{"formula": "CaF2(111)", "case": "reaction Ca* + 2 F* + Sn(acac)2(g) → Ca vacancy + CaF(acac)(g) + SnF(acac)(g) at a top Ca atom (originally bonded to 7 F), 1.52 nm² cell", "xc": "RPBE//r²SCAN+rVV10", "remark": "r2SCAN+rVV10 missed its lab check on which materials etch", "energy change of the overall reaction per etched atom [eV]": 3.71}
{"formula": "oxygen volume diffusion in crystalline fcc rhodium", "xc": "r2SCAN meta-GGA", "remark": "this method missed its lab check", "ΔE_sub of O relative to the most stable O state there [eV]": 0.28, "interstitial oxygen energy relative to the most stable oxygen state there [eV]": 0.00}
{"formula": "amorphous 5:1:6 indium-gallium-zinc oxide", "case": "O atom (bonded to 3 In and 1 Zn; to 2 In and 1 Zn without the defect; 3.42 Å from the defect) at an O vacancy holding one H (charge -1; as H on metal; the missing O was bonded to 2 In and 2 Zn; nearest metals Zn at 2.0 Å, Zn at 2.1 Å, In at 2.1 Å, In at 2.3 Å and In at 3.7 Å)", "xc": "HSE06 on r²SCAN geometries", "remark": "such values missed their lab check; a learned potential made the glass; metals trap two of the electrons, and in HSE06 such forms are almost never as stable as charge +1; includes a lasting rearrangement of the glass", "¹⁷O C_Q [MHz]": 1.98}
{"formula": "O vacancy with added H near the amorphous Al2O3/amorphous InGaZnO4 interface", "case": "2.5 Å into the amorphous InGaZnO4 from interface 2", "xc": "HSE06 hybrid DFT", "remark": "one site in one model; the passivant doesn't stay bonded at the defect; includes a wider rearrangement of the stack; its depth differs with its charge; not checked against measurements", "detachment energy of hydrogen as a free atom when the Fermi level lies at the conduction band edge of amorphous InGaZnO4 [eV]": 2.93}
{"formula": "aqueous Si–O cleavage of Si(OH)F2-OH by the HF/H3O⁺ pair", "case": "3 further explicit waters, etchant at 1 mol/L, its parts already together, associative path", "xc": "ωB97M-V/C-PCM//B3LYP-D4", "remark": "this method missed its lab check", "Gibbs energy ΔG of the post-reactive complex relative to the reactants at infinite separation (25 °C) [kJ mol⁻¹]": 37.7}
{"formula": "gaseous bis(acetylacetonato)nickel (Ni(acac)2)", "case": "Ni atom (bonded to 4 O), isolated molecule", "xc": "HSE06 ΔSCF on r²SCAN+rVV10 geometries", "remark": "its lab check passed, but lacked some of these elements; its calibration, in a metal, may not carry over; functionals disagree widely; less sure for a transition metal in a compound", "Ni 2p3/2 binding energy (referenced to the vacuum level, calibrated to one measured line) [eV]": 861.08}
{"formula": "Zr(BH4)4 as a crystalline solid", "case": "molecular crystal, space group P-43m, 1 formula unit per primitive cell", "xc": "rev-vdW-DF2", "remark": "this method missed its lab check on differences between like compounds; the crystal has an imaginary mode", "ΔZPE of sublimation [kJ mol⁻¹]": -1.2}
{"formula": "non-crystalline In2O3", "case": "O atom (bonded to 3 In; 2.69 Å from the defect) at interstitial H (charge -1; as H on metal; nearest metals In at 1.9 Å, In at 1.9 Å, In at 2.7 Å, In at 2.7 Å and In at 3.4 Å)", "xc": "r2SCAN meta-GGA", "remark": "not checked against measurements; a learned potential made the glass; usually not the lowest form at this charge; includes a lasting rearrangement of the glass; without the cell's charged background, about 0.2 eV higher per unit of positive charge; with the core hole its sign may differ", "initial-state O 1s binding energy relative to the average for oxygen in the defect-free film [eV]": -0.60, "O 1s BE shift (initial state only, same atom, defective minus pristine) [eV]": -0.07}